{"compound": "(0001)-oriented β-Si3N4 with 6.0 NH2 and 6.0 NH surface species per nm²", "system": "band of the Si-N stretch of NH2 bonded to Si (mixed with the motion of the slab's own bonds; one mode per cell) at the reacting site before the step N-MoF5* + N2H4 → N-MoF4(NHNH2)* + HF (earlier: MoF6 binds at N-H and loses F as HF; one surface proton had also moved), cell area 1.5 nm²", "method": "r²SCAN+rVV10", "average length of the stretching bonds [Å]": 1.711, "Cartesian interatomic force constant along the bond [eV/Å²]": 22.4}
{"compound": "cubic Cu", "space_group": "Fm-3m", "system": "pair of substitutional molybdenum (replacing copper) and interstitial oxygen atoms, separated by 1.91 Å, 4 host atoms adjacent to both, 5 Cu around O, 108-site supercell", "method": "PBEsol on rescaled r²SCAN geometries", "remark": "not checked against measurements", "pair binding energy (positive when binding is favorable) [eV]": 0.730}
{"compound": "Ru(C2H5)(CO)2* dissociation into Ru(C2H5)(CO)* and CO* on Ru(10-11)", "method": "r²SCAN+rVV10//rev-vdW-DF2", "remark": "this method puts whole depositions too far uphill", "reaction energy relative to isolated adsorbed species, without coadsorbate interactions [eV]": -0.07}
{"compound": "clean monoclinic ZrO2(-111) surface", "system": "C atom (in C5H7O2; bonded to H and 2 C) of reacted acetylacetone (enol) (split into C5H7O2 (on Zr) and H (on O)), at a coverage of 0.75/nm²", "method": "HSE06 ΔSCF on r²SCAN+rVV10 geometries", "remark": "not checked against measurements; other products may be lower", "ΔBE(C 1s) vs. C bonded to H and 2 C in Hacac(g) [eV]": -0.77}
{"compound": "bare W(110) slab", "system": "(diisopropylamino)silane adsorbed on a full inhibitor layer of (dimethylamino)trimethylsilane (bound by SiMe3(NMe2) → SiC5H14N* + ½ H2; 2.0 per nm²), 1.48 nm² supercell", "method": "rev-vdW-DF2//r²SCAN+rVV10", "remark": "not checked against measurements; the inhibitors move aside, over an unknown barrier", "E_ads of the molecule (negative = bound) [eV]": -0.93}
{"compound": "amorphous SiO2 with 4.1 Si-CH3 per nm²", "system": "O atom (in OH; bonded to H, and to Si of the surface) of reacted OH (bonded to the surface, from which CH3 came loose), coverage 0.69 per nm²", "method": "PBEsol ΔSCF on r²SCAN+rVV10 geometries", "remark": "its lab check passed, but had no case like this; one small patch, and a learned potential made the glass; other products may be lower", "O 1s binding energy (referenced to the vacuum level of the adsorbate-free surface, calibrated to one measured line) [eV]": 537.69, "O 1s binding energy shift relative to the substrate peak [eV]": 0.39}
{"compound": "Mo(110) surface with a 1/2 ML (2×1) oxygen overlayer in threefold sites", "system": "Hf atom (bonded to 3 N and 5 C, and to 2 O of the surface) of intact adsorbed HfCp(NMe2)3, at a coverage of 0.89/nm²", "method": "r²SCAN+rVV10", "remark": "at best metastable, as a reacted form is lower", "Hf-N bond length (min) [Å]": 2.09, "maximum Hf–N bond length [Å]": 2.33, "Hf-C bond length (min) [Å]": 2.55, "maximum Hf–C bond length [Å]": 2.60, "closest Hf–O contact distance to the surface [Å]": 2.23, "maximum bond length r_max(Hf–O_surf) [Å]": 2.43}
{"compound": "freestanding (100)-oriented HfO2 thin film 6 cation layers thick, cut from the ferroelectric orthorhombic Pca2_1 phase", "system": "polar axis along c, 1 NH3 adsorbed on each surface per 25 Å² cell", "method": "r²SCAN on r²SCAN+rVV10 geometries", "remark": "not checked against measurements", "surface energy γ (mean of both faces, relative to the crystal and free NH3 at 0 K) [J/m2]": 0.94, "energy with respect to the bulk monoclinic (P21/c) phase and isolated NH3 at 0 K [meV per cation]": 308.9, "relative energy of the parent bulk polymorph, referenced to bulk monoclinic P21/c [meV per cation]": 61.7, "E_ads per NH3 on the clean slab (negative if exothermic) [eV]": -1.200}
{"compound": "amorphous InGaZnO4 cooled from the melt at 270 K/ps", "system": "Ga atom (neighbours O at 1.82, 1.86 and 1.91 Å; H at 1.57 Å; nearest metal Ga at 3.12 Å; 1.57 Å from the defect) at an O vacancy holding one H (charge +1; as H on metal; the missing O was bonded to 1 In, 1 Ga and 2 Zn; nearest metals Ga at 1.9 Å, Zn at 2.4 Å, Zn at 2.5 Å, In at 2.8 Å and Ga at 3.3 Å)", "method": "LAK ΔSCF on r²SCAN geometries", "remark": "not checked against measurements; a learned potential made the glass; without the cell's charged background, about 0.2 eV higher per unit of positive charge", "EB(Ga 2p) − ⟨EB(Ga 2p, defect-free film)⟩ [eV]": 0.04}
{"compound": "the reaction N2* → 2 N* on Al/Co-terminated CoAl(110)", "method": "optB88-vdW//rev-vdW-DF2", "remark": "the same calculation in rev-vdW-DF2 missed its lab check", "reaction barrier measured from the adsorbed reactant [eV]": 2.12, "ETS relative to the gas-phase reactant [eV]": 1.21}
{"compound": "C dangling bond (three Si back-bonds) near the nitrided SiO2/4H-SiC(0001) and (000-1) interfaces", "system": "0.9 Å into the 4H-SiC from interface 2, the C face, (000-1), of 4H-SiC against nitrided SiO2, total charge 0, reaction: C• + H2 → C-H + H", "method": "LC-ωPBE + transition-state theory with a kT/h prefactor", "remark": "one path at one site in one model; the same calculation in HSE06 missed its lab check", "log10(k_reverse [s⁻¹]) at 125 °C, incl. ZPE": 10.7, "log10(k_reverse [s⁻¹]) at 400 °C, incl. ZPE": 11.8}
{"compound": "Si(001)-(2×1) surface terminated with hydrogen except at the reaction site", "system": "band of the wag of SiH2 bonded to two Si (mixed with the bend of SiH bonded to Cl and two Si; one mode per cell) at the reacting site before the step Cl* + H* → HCl(g) (with both atoms from the first of two neighbouring top atoms that aren't dimerised (SiH-Cl and SiH-H); each site atom also has an outer H), cell area 2.4 nm²", "method": "PBEsol", "harmonic vibrational wavenumber ν̃ [cm^-1]": 617}
{"compound": "Ir(111) with 3.9 Br per nm² on its terrace", "system": "etch step *IrBr + *Br → IrBr2(g) (the Ir is an adatom, and takes Br from the terrace), 1.02 nm² cell", "method": "RPBE//r²SCAN+rVV10", "remark": "not checked against measurements; its electronic state is in doubt", "energy of reaction to the adsorbed products, desorption energy not included [eV]": -0.17}
{"compound": "gaseous ReOF2", "system": "name: difluorooxorhenium", "method": "r²SCAN-D4//ωB97X-D3(BJ)", "remark": "not checked against measurements; a ground state's spin is unsure", "adiabatic ionization potential [eV]": 9.44, "electron affinity E(optimized neutral) − E(optimized anion) [eV]": 1.55, "negative-ion vertical detachment energy [eV]": 2.38}
{"compound": "amorphous Al2O3 with a surface OH density of 7.2 nm⁻²", "system": "band of the bend of OH bonded to two Al (the 3rd highest in wavenumber of 6 such; one mode per cell), cell area 1.1 nm²", "method": "rev-vdW-DF2", "remark": "not checked against measurements; one small patch, and a learned potential made the glass", "IR intensity per cell with the field normal to the surface [km/mol]": 5.3}
{"compound": "the gas-phase reaction Ti(NiPr2)4 → Ti(NHiPr)(NiPr2)3 + propene", "method": "r²SCAN-D4//PBE0-D3(BJ)", "remark": "not checked against measurements", "enthalpy change of the reaction at 298 K [kJ mol⁻¹]": 7.5}